First-principles data

amorphous InGaZnO4 of low density (5.24 g/cm³), Zn atom (bonded to 4 O; 2.45 Å from the defect) at an O vacancy holding two H (charge +2; as one H on metal and a hydroxyl; the missing O was bonded to 2 Ga and 1 Zn; nearest metals Ga at 1.8 Å, Zn at 2.0 Å, Ga at 2.7 Å, Zn at 3.1 Å and Zn at 3.6 Å); HSE06 on r2SCAN geometries (remark: such values missed their lab check; a learned potential made the glass); C_Q (e²qQ/h) of ⁶⁷Zn -33.2 MHz
silanol-terminated SiO2(101) in the α-cristobalite structure, αOH = 4.9 OH/nm² (single silanols only), reaction O-SiCl3* + H → O-SiCl2* + HCl (ligand's removal by a hydrogen atom; following O-H* + SiCl4 → O-SiCl3* + HCl; the grafted Si is bonded to one O of the surface), lateral cell area of 1.63 nm²; ωB97M-V//r2SCAN+rVV10 with a CCSD(T) cluster correction (remark: not checked against measurements); adsorption energy before reaction (negative if bound) 0.01 eV; E_rxn (separated products vs. separated reactants) 0.35 eV; energy of the adsorbed products relative to the separated reactants, before desorption 0.06 eV; energy cost of desorbing the gaseous product from the surface 0.29 eV
vacuum-separated HfO2 (011) slab containing 6 cation planes and constructed from the non-centrosymmetric orthorhombic structure (space group Pca2_1), polar axis [001], adsorbed species: OH⁻ (positive face) and H⁺ (negative face), 1 each per 37 Å²; r2SCAN+rVV10 (remark: not checked against measurements; sensitive to the arrangement of H; the k-mesh can miss a band edge); χ (bulk CBM, P⁺ surface) 2.44 eV; electron affinity from the bulk CBM at the negative polar surface 1.26 eV